With r²SCAN, we obtain for a neutral vanadium self-interstitial in Ti6VMoC4 (R3m, rhombohedral) (24-atom cell) a density of states within about 0.4 eV of the Fermi energy of 0.617 states/eV per atom.